First-principles data

ωB97M-V without VV10//ωB97X-D3(BJ) run on gaseous SbEt, name: ethylantimony finished: permanent dipole moment (PDM) = 0.93 D
DD-PBE0 on HSE06 geometries run on InGaZnO4 (indium gallium zinc oxide) (P2/m, No. 10), (Sn_{In} + Zn_{Ga}) complex, Ga and Zn ordered in rows, charge +1, spin 1/2, on the In site with 6 O at a mean 2.19 Å, about Cs symmetry, nucleus: Ga with 5 O at 1.89 to 2.00 Å, 1.94 Å from the atom with the most spin (remark: the isotropic part lacks core polarization) finished: isotropic hyperfine parameter a(⁶⁹Ga) = -68.1 MHz, ⁶⁹Ga anisotropic hyperfine parameter b (A∥ = a + 2b) = 1.10 MHz
r²SCAN+rVV10 run on phosphosilicate glass (PSG) with P:Si = 1:8 (Si32P4O74 model), one triplet O2 molecule, passing through a ring of 9 Si, 1 P and 10 O at one cell's bottleneck, centered 2.06 Å from the nearest atom of the glass before gas insertion, closest approach O to O 2.51 Å (remark: not checked against measurements; the glass is a bond-switching model; the search can miss sites where the gas takes an electron or reacts) finished: percolation barrier for permeation through the glass, measured from the free gas = 0.54 eV, diffusion activation energy ED (maximum along the most favourable pathway through the glass, measured from the most stable site) = 0.82 eV, permeation-barrier zero-point correction ΔE_ZPE = 0.05 eV
rev-vdW-DF2 run on CH2C(CH)CH2 adsorbed on the Al/Rh termination of RhAl(110) finished: net adsorbate charge (Bader partitioning of the electron density) = -1.00 e, adsorption-induced work function change at a coverage of one adsorbate per 1.01 nm² = -0.52 eV, highest adsorbate normal-mode frequency (harmonic approximation) = 3096 cm⁻¹
optB88-vdW//rev-vdW-DF2 run on the reaction CH3NH2* → CH2NH2* + H* on Al-terminated Al3Ta(110) (remark: the same calculation in rev-vdW-DF2 missed its lab check) finished: barrier height from the adsorbed reactant to the transition state = 1.67 eV, TS energy vs. gas-phase reactant = 0.57 eV
BEEF-vdW on rescaled rev-vdW-DF2 geometries run on N_Si in RhSi(011) (MnP type, Si termination, depth 2.6 Å), shortest axis b, longest axis c, nitrogen relaxes out of the lattice site (remark: the same calculation in rev-vdW-DF2 missed its lab check on pure metals; a whole plane shifted sideways, so it may depend on the slab's size) finished: substitution energy of N for Si (N referenced to gas-phase NH3 minus 3/2 H2, Si to solid Si) = 4.69 eV, ΔE_seg (this site minus the equivalent site at 4.2 Å depth) = 0.15 eV
r2SCAN run on Pca2₁ Hf0.5Zr0.5O2 with 6.25% Ca on cation sites, compensated by vacancies on 3.12% of O sites, (001) thin film under +2% biaxial strain, one quasirandom Hf15Zr15Ca2O62 supercell (remark: not checked against measurements) finished: calculated electronic band gap (counting any defect levels) = 3.97 eV
harmonic transition-state theory on rev-vdW-DF2 run on AlH(CH3)2* dissociation to AlH(CH3)* and CH3* on the Al-terminated θ-CuAl2(001) surface at an acac precoverage of 2.2 nm⁻², 1.83 nm² cell, acac: acetylacetonate (remark: this method missed its lab check on clean surfaces' barriers; the surface itself rearranges; the layer rearranges into a higher form than its reference, and a lower one may exist; the layer has a lower arrangement that the search missed; counts from the reactant's rearranged layer) finished: log10 of the reverse rate coefficient in s⁻¹ per surface site at 300 °C, for unit coverages of the reacting species = 9.2